DFT results

## InSb3Se2Te4 [P1], P substituting for Se (next to 1 In and 2 Sb), 1 in 6
PBE+D3(BJ) results
calculated energy gap between occupied and unoccupied states: 0.000 eV

## cesium palladium iodide (Cs2PdI6) [Fm-3m, #225], neutral cesium vacancy (VCs), supercell of 36 atoms
r²SCAN results
remark: doubtful: the moment doesn't fit the electron count, so bands are partly filled on this k-mesh
calculated energy gap between occupied and unoccupied states: 0.000 eV

## Na4AsBr [I4/mmm, #139]
LDA results
calculated energy gap between occupied and unoccupied states: 0.000 eV

## kesterite ZnCu2GeTe4, aluminum replacing zinc (AlZn), on 1 of 5 sublattice sites
rev-vdW-DF2 results
calculated energy gap between occupied and unoccupied states: 0.000 eV

## GaInPSb [Pmm2, #25]
BLYP results
calculated energy gap between occupied and unoccupied states: 0.059 eV

## BaAgAs [P63/mmc], Si substituting for As, 1 in 8
r²SCAN results
calculated energy gap between occupied and unoccupied states: 0.000 eV

## GeSi7 [Pm], Sn substituting for Ge, 1 in 4
PBEsol results
calculated energy gap between occupied and unoccupied states: 0.151 eV

## Ru-Al compound RuAl2 [I4/mmm, #139], neutral ruthenium vacancy (VRu), supercell of 27 atoms
SCAN results
calculated energy gap between occupied and unoccupied states: 0.000 eV